DFT results

Hf3Zr3CN5 (space group Pmm2), O substituting for N (site 3 of 5), 1 in 10 / r²SCAN+rVV10 / average DOS within approximately ±0.4 eV of the Fermi level 0.276 states/eV per atom
orthorhombic CdZn2Te3 (space group C222_1), Hg substitutional on Zn (Hg_Zn) (site 2 of 2), 1 out of 8 / DFT (r2SCAN) / calculated max. energy gap near E_F 1.271 eV / calculated electronic gap between occupied and empty levels 1.271 eV
tetragonal LaCoPO (space group P4/nmm) / PBEsol+DMFT / largest persistent d-electron local moment in the paramagnet 0.282 μ_B / largest instantaneous d-shell magnetic moment 1.412 μ_B / ratio of the quasiparticle effective mass to the band mass 1.488
Ba2ZnO3 (space group C2/c), Pt substituting for Zn, 1 in 4 / hybrid DFT (HSE06) / calculated max. energy gap near E_F 3.134 eV / calculated electronic gap between occupied and empty levels 3.134 eV
tetragonal Sr4Ag(101) slab (space group I4/m), 11.2 Å slab / hybrid DFT (HSE06) / workfunction 2.46 eV
tetragonal Fe4Pd4Ni (space group I4/mmm) / EAM (force field) / average volume per atom 13.1 Å³/atom
rhombohedral InNiO3 (space group R3c), Cd substitutional on Ni (Cd_Ni), 1 out of 8 / DFT-PBEsol (remark: doubtful) / net magnetic moment of the simulation cell (spin only) 5.993 μ_B
tetragonal Nb2RhCo2 (space group P4/mbm) / DFT-PBEsol / lowest ω_opt(Γ) (< 0 if imaginary) 108.0 1/cm
corundum-type Ti2O3 / WC / average DOS within approximately ±0.4 eV of the Fermi level 0.586 states/eV per atom
BaSr2RhO5 (space group Immm), Bi substituting for Rh, 1 in 4 / DFT (r2SCAN) / substitution energy 0.34 eV
In2Ga2As3Sb (space group Cm), (010) surface, 4.2 Å film / DFT (r2SCAN) / γ_surf 0.40 J/m^2
trigonal BeTlSbCl6 (space group P3), isolated sheet, number of layers: 2 / DFT (LDA) / calculated bandgap 1.98 eV
monoclinic Ni5As(110) slab (space group C2/m), 12.2 Å slab / LDA (VWN) / average DOS within approximately ±0.2 eV of the Fermi level 1.397 states/eV per atom
tetragonal Hf4Pd2AgAu5 (space group I4mm) / DFT-PBEsol / average DOS within approximately ±0.4 eV of the Fermi level 0.328 states/eV per atom / mixing enthalpy with respect to P4mm Hf2PdAu3 and P4mm Hf2PdAg3 -6.978 meV/atom
MgLaPdAg (space group R3m) / OFR2 (remark: doubtful: it includes the strain energy of another functional's geometry) / E_form -0.49 eV atom⁻¹
tetragonal Cu3SbTe4 (space group I-42m), Ag substitutional on Cu (Ag_Cu) (site 2 of 2), 1 out of 12 / rev-vdW-DF2 (remark: doubtful: it includes the strain energy of another functional's geometry) / substitution energy 0.14 eV
tetragonal Nb5Ir4Pd (space group P4/mmm) / r²SCAN+SOC (remark: doubtful: it includes the strain energy of another functional's geometry) / E_form -0.53 eV atom⁻¹
tetragonal NaAlSe2 (space group I-42d) / hybrid DFT (HSE06) / lattice parameter along the a axis 6.572 Å / unit-cell parameter c 9.797 Å / density ρ 3.263 g/cm³ / mean NN distance 2.519 Å / smallest interatomic separation 2.391 Å
orthorhombic KAgCO3 (space group Pcca), neutral vacancy on the C sublattice (V_C), cell size N_atoms = 24 / r²SCANh / calculated max. energy gap near E_F 1.291 eV / calculated electronic gap between occupied and empty levels 1.082 eV / net magnetic moment of the simulation cell (spin only) 2 μ_B / largest atomic spin magnetic moment 0.978 μ_B
L12 Ni3Si / r²SCAN+rVV10 / average DOS within approximately ±0.4 eV of the Fermi level 0.589 states/eV per atom
tetragonal MoCr4 (space group I4/m) / r²SCAN+rVV10 / average DOS within approximately ±0.2 eV of the Fermi level 0.659 states/eV per atom
α-Sn (space group Fd-3m), Be substituting for Sn, 1 in 32 / DFT-PBEsol / average DOS within approximately ±0.4 eV of the Fermi level 0.279 states/eV per atom
hexagonal Mg3RuRh2Sn3(10-10) slab (space group P-62m), 13.0 Å slab / DFT (r2SCAN) / mean NN distance 2.690 Å / film thickness t from the outermost nuclear positions 11.52 Å / smallest interatomic separation 2.610 Å
hexagonal PtCuZn3Sn2 (space group P6_3/mmc), Pb substitutional on Sn (Pb_Sn), 1 out of 12 / DFT (LDA) (remark: doubtful: it includes the strain energy of another functional's geometry) / substitution energy 0.77 eV